| compound | space group | theory | remark | ΔH_mix relative to La2CoNiN (P4/mmm) and Ce2CoNiN (P4/mmm) [meV per atom] |
|---|---|---|---|---|
| La3CeCo2Ni2N2 | Fmmm | SevenNet-l3i5 (machine-learned potential) | doubtful: the cell and its end members may not have kept one structure | 10.78 |